Simulation summary

| compound | system | method | remark | stable charge across the gap of Si [e] |
|---|---|---|---|---|
| near-interfacial oxygen vacancy in the SiO2/Si(111) system | layer: amorphous SiO2, distance from interface 1: 5.3 Å, bonded atoms: 2 Si | r2SCAN | one site in one model; shallow levels aren't counted | 0.00 |